First-principles data

r2SCAN meta-GGA gives titanium impurity at the CSL Σ5 (210)[001] symmetric tilt boundary in fcc iridium (substituting for Ir 1.9 Å from the boundary plane, one solute atom per 0.83 nm²) (remark: this method missed its lab check) an energy change on moving the solute from a substitutional site in bulk Ir to the segregation site of 0.06 eV.
r2SCAN meta-GGA predicts that O at the coincidence interface of Ir(111) with N-terminated TiN(111) (most stable interstitial site, one solute atom per 1.02 nm², matched at 16:13 surface cells, rotated by 13.9°, TiN strained by 0.8% and 0.8%) (remark: not checked against measurements; an idealized interface, with no sites tried inside the TiN) has an energy change on moving the solute from a substitutional site in bulk Ir to the segregation site of -2.24 eV.
r2SCAN meta-GGA gives Cu segregant at the coincidence interface between Ir(111) and β-Si₃N₄(0001) (substituting on the most open Ir site, one solute atom per 1.60 nm², matched at 25:3 surface cells, rotated by 30°, Si3N4 strained by 3.2% and 3.2%) (remark: not checked against measurements; an idealized interface, with no sites tried inside the Si3N4) an energy change on moving the solute from a substitutional site in bulk Ir to the segregation site of -0.70 eV.
r2SCAN meta-GGA predicts that Cu at the Ir/TaN coincidence phase boundary, (111) plane of Ir against the Ta-terminated (0001) plane of WC-type TaN (substituting on the most compressed Ir site, one solute atom per 1.02 nm², matched at 16:13 surface cells, rotated by 13.9°, TaN strained by 2.7% and 2.7%) (remark: not checked against measurements; an idealized interface, with no sites tried inside the TaN) has an energy change on moving the solute from a substitutional site in bulk Ir to the segregation site of -0.27 eV.
RPBE gives O at the Ir(111)/α-Al₂O₃(0001) coincidence interface with Al-terminated α-Al₂O₃ (one solute atom per 0.77 nm², matched at 3:1 surface cells, rotated by 30°, Al2O3 strained by -1.1% and -1.1%) (remark: not checked against measurements; an idealized interface, with no sites tried inside the Al2O3; the cell's two interfaces act on each other across the thin layer) a segregation energy at the most stable site, relative to a substitutional site in bulk Ir (negative = favorable segregation) of -1.69 eV.
r2SCAN meta-GGA gives S at the coincidence interface of Ir(111) with cubic (3C) SiC(111) terminated by Si (substituting for Ir 0.7 Å from the interface plane, one solute atom per 0.77 nm², matched at 4:3 surface cells, rotated by 30°, SiC strained by 1.9% and 1.9%) (remark: not checked against measurements; an idealized interface, with no sites tried inside the SiC) an energy change on moving the solute from a substitutional site in bulk Ir to the segregation site of -1.23 eV.
r2SCAN meta-GGA gives W at the Ir/SiO₂ coincidence phase boundary, (111) plane of Ir against the O-terminated (0001) plane of α-quartz SiO₂ (one solute atom per 0.83 nm², matched at 13:4 surface cells, rotated by 13.9°, SiO2 strained by -0.4% and -0.4%) (remark: not checked against measurements; an idealized interface, with no sites tried inside the SiO2; the partner has distorted) a segregation energy at the most stable site, relative to a substitutional site in bulk Ir (negative = favorable segregation) of -1.37 eV.